First-principles data

Formula & System & Functional & Remark & Result \\
\hline
dissociation of adsorbed CHOH into HCO* and H* on Al-terminated NiAl(100) & - & harmonic transition-state theory on r²SCAN+rVV10//rev-vdW-DF2 & the same calculation in rev-vdW-DF2 missed its lab check on barriers & log10(k_f/s⁻¹) at 200 °C 8.0; log10(k_f/s⁻¹) at 300 °C 8.9; log10(k_f/s⁻¹) at 400 °C 9.5; log₁₀(k_−1/s⁻¹), reverse step, per site with θ = 1 for each reacting adsorbate, T = 300 °C -5.6 \\
InGaZnO₄ (amorphous, 6.9 surface OH per nm²) & surface Ga atom (bonded to 3 O, and to N of the adsorbate; 0.9 Å below the adsorbate-free surface's top heavy atom) beside the adsorbed product of the step O-H* + O-W(NtBu)2(NMe2)* → (O)2W(NtBu)2* + HNMe2 (earlier: W(NtBu)2(NMe2)2 binds at O-H and loses NMe2 as HNMe2), at a coverage of 0.86/nm² & r²SCAN ΔSCF on r²SCAN+rVV10 geometries & its lab check passed, but had no case like this; one small patch, and a learned potential made the glass; the surface is metastable, as it has a lower form; its calibration, in a metal, may not carry over; the product may have lower forms & Ga 2p3/2 BE (vs. E_vac of the adsorbate-free surface, one-point calibration to experiment) 1122.18 eV \\
hydrogen-free diamond(100) (2×1) symmetric-dimer surface & reacted SiH4 (split into SiH3 (on C) and H (on C)), at a coverage of 0.99/nm² & r²SCAN on r²SCAN+rVV10 geometries & other products may be lower & vacuum level (VL) shift due to the adsorbate, referenced to the adsorbate-free surface -0.36 eV \\
gaseous GeCl3(hfac)⁺ & doublet, cation of: trichloro(hexafluoroacetylacetonato)germane & ωB97X-D3(BJ) & - & ZPVE 1.922 eV \\